First-principles data

When a-Y2O3/a-SiO2 interface with a nearby oxygen vacancy (1.3 Å into the amorphous Y2O3 from interface 1, at a site bonded to 4 Y) is calculated with HISS (remark: one site in one model; the same calculation in HSE06 missed its lab check), the transition level above valence band of amorphous Y2O3 (+1/0) is 4.80 eV.